formula, space group, theory, remark, net moment [μB per atom]
CrF2, I4/mcm, r2SCAN+U, -, 0.00
Ba3VTe4Br, I4/mcm, DFT (PBE), -, 0.22
KMgH2(BH4), Cm, hybrid DFT (HSE06), -, 0.00
KVS2, R-3m, DFT (r2SCAN), the magnetic order is undecided, 0.50
Li2Mn3S4, I-42m, DFT (PBE), -, 0.00
AlMoO4, P-421m, r2SCAN+U, -, 0.00
CaZnSn, P63/mmc, DFT (r2SCAN), -, 0.00
Ba2Mn2Sb2O, P63/mmc, DFT (PBE), -, 0.00
GdMo2BeB5, P63/mmc, DFT (r2SCAN), -, 0.00
Ce3B12N2, I4/mmm, DFT (r2SCAN), -, 0.16
CaThF6, Fm-3m, hybrid DFT (HSE06), -, 0.00
delafossite LuAgO2, -, DFT (r2SCAN), -, 0.00